Simulation summary

cristobalite-like germanium diselenide (I4̄2d, no. 122), Li at an interstitial site
functional: DD-RSH-CAM
remark: this charge state isn't settled
minimum Li–Se interatomic distance in charge state -1: 2.53 Å